Computed values

Q: What does r²SCAN with HSE06's edges give for ErYAl$_{2}$O$_{6}$ (Pmc2$_{1}$) (remark: 4f levels left out)?
A: The Φ$_{Bn}$ (Al(001) contact, r2SCAN with HSE06 band edges) is 3.32 eV and the p-type Schottky barrier height with Al(001) (r2SCAN with HSE06 band edges) is 4.20 eV.

Task: estimate the r²SCAN with HSE06's edges result for Sr2YSbO6 (P21/c) (partner: Al(001), face: (0 1 0)).
Answer: Φ$_{Bn}$ (Al(001) contact, r2SCAN with HSE06 band edges) 1.75 eV and p-type Schottky barrier height with Al(001) (r2SCAN with HSE06 band edges) 4.02 eV

Task: estimate the r²SCAN with HSE06's edges result for double perovskite Ba2YBiO6 (Fm-3m).
Answer: Φ$_{Bn}$ (Al(001) contact, r2SCAN with HSE06 band edges) 0.72 eV and p-type Schottky barrier height with Al(001) (r2SCAN with HSE06 band edges) 3.14 eV